First-principles data

[ωB97M-V/SMD//B3LYP-D4 with no outer waters] [Al(C2H5O7P2)(H2O)4]⁰(aq), octahedral, singlet, ligand bound by 2 phosphoryl O, protonated at alcohol O and phosphoryl O; ligand, in any protonation state: 1-hydroxyethane-1,1-diphosphonate: lowest Wiberg bond order from Al to the ligand's phosphoryl O = 0.45, highest Wiberg bond order from Al to the ligand's phosphoryl O = 0.48, smallest Al–O(water) Wiberg bond index (WBI) = 0.34, greatest Al–O_w Wiberg index among the water ligands = 0.37